tetragonal (P42/nmc) ZrO2 co-doped with Y on 3.12% and Gd on 3.12% of the cation sites, with compensating vacancies on 1.56% of the O sites, no applied stress, one SQS realization with cell contents Zr30YGdO63 | HSE06 on r2SCAN+rVV10 geometries (remark: not checked against measurements; 4f levels left out) | highest occupied level relative to that of the polar Pca2_1 phase, aligned at the anions: -0.13 eV | E_CBM − E_CBM(polar Pca21 phase), aligned at the anions: 0.71 eV
tetragonal (P42/nmc) Hf0.5Zr0.5O2:Sc,Cl with Sc at a cation-site fraction of 6.25% and Cl at an anion-site fraction of 3.12%, no applied stress, one SQS realization with cell contents Hf15Zr15Sc2O62Cl2 | HSE06 on r2SCAN+rVV10 geometries (remark: not checked against measurements; the tetragonal cell is distorted, and is tetragonal only on average) | highest occupied level relative to that of the polar Pca2_1 phase, aligned at the anions: 0.21 eV | E_CBM − E_CBM(polar Pca21 phase), aligned at the anions: 0.01 eV
tetragonal P42/nmc HfO2 with Y and Mo substituting 12.5% and 6.25% of the cations, respectively, no applied stress, one SQS realization with cell contents Hf26Y4Mo2O64 | HSE06 on r2SCAN+rVV10 geometries (remark: not checked against measurements; the tetragonal cell is distorted, and is tetragonal only on average) | highest occupied level relative to that of the polar Pca2_1 phase, aligned at the anions: -0.07 eV | E_CBM − E_CBM(polar Pca21 phase), aligned at the anions: 0.53 eV
t-Hf0.5Zr0.5O2 (P42/nmc) with 1.56% C on the anion sites and 1.56% compensating O vacancies (per O site), no applied stress, one SQS realization with cell contents Hf16Zr16CO62 | HSE06 on r2SCAN+rVV10 geometries (remark: not checked against measurements) | highest occupied level relative to that of the polar Pca2_1 phase, aligned at the anions: 0.09 eV | E_CBM − E_CBM(polar Pca21 phase), aligned at the anions: 0.43 eV